{"compound": "SrSnS2", "space_group": "Pmn2_1", "system": "Vac_S^{0} (next to 5 Sn and 1 Sr), 32-atom simulation cell, with respect to the elemental phases", "method": "DFT-PBEsol", "formation enthalpy [eV]": 2.47}
{"compound": "Pt5Se8Te2", "space_group": "P3m1", "system": "neutral Se vacancy (site 8 of 8), 45-atom cell, from the pure elements", "method": "rVV10", "remark": "doubtful", "formation enthalpy [eV]": 1.66}
{"compound": "TaW8Mo3", "space_group": "C2/m", "system": "neutral W-on-Mo antisite (next to 1 Mo and 7 W), 36-atom cell, from the pure elements", "method": "DFT-PBEsol", "formation enthalpy [eV]": -0.02}
{"compound": "Y2O2Te (yttrium oxytelluride)", "space_group": "I4/mmm", "system": "Vac_Te^{0}, 25-atom simulation cell, with respect to the elemental phases", "method": "hybrid DFT (HSE06)", "remark": "doubtful: it includes the strain energy of another functional's geometry", "formation enthalpy [eV]": 3.89}
{"compound": "BaCa2ZnSe4", "space_group": "Cmcm", "system": "Ca_Zn^{0}, 32-atom simulation cell, with respect to the elemental phases", "method": "hybrid DFT (HSE06)", "remark": "doubtful: it includes the strain energy of another functional's geometry", "formation enthalpy [eV]": -1.25}
{"compound": "Al3B3P4As2", "space_group": "P3m1", "system": "As_B^{0} (next to 3 As and 1 P), 48-atom simulation cell, with respect to the elemental phases", "method": "r2SCAN+D3(BJ)", "remark": "doubtful", "formation enthalpy [eV]": 2.12}
{"compound": "Cs2PbSn2Te4", "space_group": "C2/m", "system": "Sn_Te^{0} (5-fold site), 27-atom simulation cell, with respect to the elemental phases", "method": "DFT (LDA)", "remark": "doubtful: it includes the strain energy of another functional's geometry", "formation enthalpy [eV]": 2.22}
{"compound": "MgPb2S3", "space_group": "Immm", "system": "S_Pb^{0}, 30-atom simulation cell, with respect to the elemental phases", "method": "DFT (LDA)", "remark": "doubtful: it includes the strain energy of another functional's geometry", "formation enthalpy [eV]": 3.03}